Computed values

| formula | space group | functional | net magnetization [μB per atom] |
|---|---|---|---|
| Cl6InMgTi | #149 | TASK | 0.11 |
| Mn2NiWO6 | R3 | DFT (r2SCAN) | 0.20 |